We ran r²SCAN+rVV10 on a neutral Au vacancy in a sheet of AuCoF6 (32-atom cell) (remark: doubtful: the moment doesn't fit the electron count, so bands are partly filled on this k-mesh) and found that its total spin moment per cell is 11.94 μ_B and its largest atomic spin magnetic moment is 2.424 μ_B.
We ran PBEsol on Ge incorporated on the O sublattice (site 3 of 4) in VTaO5 (space group #62) (substituted fraction x = 1/20) and found that its total spin moment per cell is 1.999 μ_B.
We ran r²SCAN+rVV10 on In substituting for Cd (site 1 of 2) in Mg2BeCdS4 (space group R3m) (1 in 6) and found that its total spin moment per cell is 1 μ_B and its largest atomic spin magnetic moment is 0.228 μ_B.
When N incorporated on the O sublattice in CoSr2O2Br2 (space group #139) (substituted fraction x = 1/10) is calculated with HISS, the total spin moment per cell is 14 μ_B and the largest atomic spin magnetic moment is 2.642 μ_B.
When Mo incorporated on the Ge sublattice in rutile germanium oxide (substituted fraction x = 1/8) is calculated with mBEEF, the total spin moment per cell is 2 μ_B and the largest atomic spin magnetic moment is 1.694 μ_B.
We ran BLYP on a neutral Al monovacancy in Al2Sc3YN6 (space group #10) (24-atom host supercell) (remark: doubtful: the moment doesn't fit the electron count, so bands are partly filled on this k-mesh) and found that its total spin moment per cell is 2.12 μ_B and its largest atomic spin magnetic moment is 0.498 μ_B.
When Ge substituting for In in CuAu-ordered CuInS2 (space group P-4m2) (1 in 8) is calculated with r2SCAN, the total spin moment per cell is 0.926 μ_B and the largest atomic spin magnetic moment is 0.130 μ_B.
When P substituting for Se (site 1 of 2) in Ba2SiSSe3 (space group P21/m) (16.7% P) is calculated with HLE17, the total spin moment per cell is 1 μ_B and the largest atomic spin magnetic moment is 0.410 μ_B.
When a neutral Mn vacancy in Fr2MnCl4 (space group I4/mmm) (28-atom cell) is calculated with r2SCAN, the total spin moment per cell is 3 μ_B and the largest atomic spin magnetic moment is 4.511 μ_B.
When a neutral Br monovacancy in vacancy-ordered double perovskite cesium hexabromotellurate (space group #225) (36-atom host supercell) is calculated with BEEF-vdW, the total spin moment per cell is 1 μ_B and the largest atomic spin magnetic moment is 0.322 μ_B.
When vanadium incorporated on the Ti sublattice in half-Heusler PtTiGe (space group #216) (substituted fraction x = 1/8) is calculated with r2SCAN, the total spin moment per cell is 1 μ_B and the largest atomic spin magnetic moment is 1.507 μ_B.
We ran r²SCAN+rVV10 on Cr substituting for Ni in Ba3NiO4 (space group R-3c) (1 in 4) and found that its total spin moment per cell is 8 μ_B and its largest atomic spin magnetic moment is 1.666 μ_B.
When Sc incorporated on the Zr sublattice (next to 6 S) in Zr2Hf3S6Se4 (space group #156) (substituted fraction x = 1/6) is calculated with r²SCAN+D3(BJ) (remark: doubtful), the total spin moment per cell is 0.162 μ_B and the largest atomic spin magnetic moment is 0.018 μ_B.
When a neutral Zn monovacancy in InZnGeN3 (space group #4) (36-atom host supercell) is calculated with LDA, the total spin moment per cell is 2 μ_B and the largest atomic spin magnetic moment is 0.714 μ_B.
We ran r²SCAN+D4 on a neutral Ga monovacancy (site 5 of 7) in Ga7P3As4 (space group #160) (42-atom host supercell) (remark: doubtful: the moment doesn't fit the electron count, so bands are partly filled on this k-mesh) and found that its total spin moment per cell is 1.875 μ_B and its largest atomic spin magnetic moment is 0.370 μ_B.
When Ge incorporated on the N sublattice (site 5 of 6) in barium azide (space group #11) (substituted fraction x = 1/48) is calculated with LDA, the total spin moment per cell is 1 μ_B and the largest atomic spin magnetic moment is 0.513 μ_B.
When Cl incorporated on the F sublattice (site 2 of 4) in Fe2BaF8 (space group #5) (substituted fraction x = 1/24) is calculated with PBEsol, the total spin moment per cell is 0.000 μ_B and the largest atomic spin magnetic moment is 3.942 μ_B.
When a neutral Li interstitial in CuAgAsO4 (space group #82) (28-atom host supercell) is calculated with PBEsol+SOC, the total spin moment per cell is 2.928 μ_B, the largest atomic spin magnetic moment is 0.433 μ_B and the magnitude of the largest atomic orbital magnetic moment is 0.099 μ_B.
We ran r2SCAN on Cd incorporated on the Tl sublattice in Tl2BaS2 (space group #166) (substituted fraction x = 1/14) and found that its total spin moment per cell is 1 μ_B and its largest atomic spin magnetic moment is 0.163 μ_B.
We ran r2SCAN on a neutral Cd vacancy in Cd2SnO4 (space group C2/m) (28-atom cell) and found that its total spin moment per cell is 2 μ_B and its largest atomic spin magnetic moment is 0.497 μ_B.
When P incorporated on the O sublattice (site 2 of 4) in Al4Bi2O9 (space group #55) (substituted fraction x = 1/18) is calculated with optB88-vdW (remark: doubtful: the k-mesh, or the interpolation on it, may be too coarse), the total spin moment per cell is 0.500 μ_B and the largest atomic spin magnetic moment is 0.140 μ_B.
We ran HSEsol on Ir substituting for Co in CoPt7 (space group Fm-3m) (1 in 4) (remark: doubtful) and found that its total spin moment per cell is 21.63 μ_B.
When B substituting for Sn in Ca2SnO4 (space group Pbam) (1 in 4) is calculated with r2SCAN, the total spin moment per cell is 1 μ_B and the largest atomic spin magnetic moment is 0.500 μ_B.
When Ru incorporated on the Y sublattice in Y2C3N6 (space group #12) (substituted fraction x = 1/6) is calculated with PBEsol, the total spin moment per cell is 1 μ_B and the largest atomic spin magnetic moment is 0.595 μ_B.
We ran rVV10+SOC on vanadium incorporated on the Te sublattice (site 1 of 3) in monoclinic arsenic(III) telluride (16.7% V-doped) (remark: doubtful: the moment doesn't fit the electron count, so bands are partly filled on this k-mesh) and found that its total spin moment per cell is 1.373 μ_B, its largest atomic spin magnetic moment is 1.343 μ_B and its magnitude of the largest atomic orbital magnetic moment is 0.053 μ_B.
When Mn incorporated on the Li sublattice in lithium niobite (LiNbO2) (5.56% Mn-doped) is calculated with AM05, the total spin moment per cell is 4.005 μ_B and the largest atomic spin magnetic moment is 4.026 μ_B.
When Zn substituting for Si in reidite (ZrSiO4) (space group I41/a) (1 in 8) is calculated with r²SCAN+rVV10, the total spin moment per cell is 2 μ_B and the largest atomic spin magnetic moment is 0.272 μ_B.
When a neutral In monovacancy in InSc2YN4 (space group #65) (32-atom host supercell) is calculated with LDA (remark: doubtful: the moment doesn't fit the electron count, so bands are partly filled on this k-mesh), the total spin moment per cell is 2.058 μ_B and the largest atomic spin magnetic moment is 0.376 μ_B.
We ran r²SCAN+D3(BJ)-ATM on Sb incorporated on the Si sublattice in ordered SiS0.5Se1.5 (space group #8) (25% Sb-doped) and found that its total spin moment per cell is 1 μ_B and its largest atomic spin magnetic moment is 0.218 μ_B.
We ran LDA on a neutral Br-on-Mn antisite in MnRbCl2Br (space group #140) (40-atom host supercell) and found that its total spin moment per cell is 2 μ_B and its largest atomic spin magnetic moment is 4.690 μ_B.
When Ti incorporated on the Bi sublattice (next to 6 Te) in Bi2Sb4Se3Te6 (space group #156) (substituted fraction x = 1/6) is calculated with LDA (remark: doubtful: the moment doesn't fit the electron count, so bands are partly filled on this k-mesh), the total spin moment per cell is 0.784 μ_B and the largest atomic spin magnetic moment is 0.653 μ_B.
We ran PBEsol on Cu incorporated on the Cd sublattice in ZnCd2MgO4 (space group #12) (substituted fraction x = 1/8) and found that its total spin moment per cell is 1 μ_B and its largest atomic spin magnetic moment is 0.567 μ_B.